First-principles data

[rev-vdW-DF2] clean Si(111)-2×2 with adatoms, band of the Si-Si stretch of SiH2 bonded to Cl and Si (mixed with the motion of the slab's own bonds; one mode per cell) at the reacting site after the step SiH2Cl2(g) → SiH2Cl* + Cl* (at an adatom and the nearest rest atom (bare Si and bare Si)), 1.5 nm² cell (remark: the product may have lower forms): mean length of the stretching bonds = 2.355 Å
[rev-vdW-DF2] a-SiO2 surface at a coverage of 4.1 OH/nm², band of the O-H stretch of hydrogen-bonded OH bonded to Si (the highest in wavenumber of 3 such; one mode per cell) at the reacting site before the step O-H* + O-Hf(C5H5)(NMe2)2* → (O)2Hf(C5H5)(NMe2)* + HNMe2 (earlier: HfCp(NMe2)3 binds at O-H and loses NMe2 as HNMe2), lateral cell size 1.5 nm² (remark: one small patch, and a learned potential made the glass): mean length of the stretching bonds = 0.989 Å
[PBEsol] β-Si3N4(0001) functionalized with NH2 at 6.0/nm² and NH at 6.0/nm², band of the symmetric N-H stretch of NH2 bonded to Hf and Si (one mode per cell) at the reacting site after the step N-H* + Hf(NMe2)4 → N-Hf(NMe2)3* + HNMe2, lateral cell size 1.5 nm² (remark: the product may have lower forms): mean length of the stretching bonds = 1.028 Å
[PBEsol] otherwise hydrogen-terminated Ge(110) surface, band of the Si-H stretch of SiH bonded to Ge (mixed with the Ge-H stretch of GeH bonded to three Ge; one mode per cell) at the reacting site after the step SiH3* → SiH* + H2(g) (at two bonded surface atoms (Ge-SiH3 and Ge-H)), lateral cell size 1.4 nm² (remark: the product may have lower forms): mean length of the stretching bonds = 1.532 Å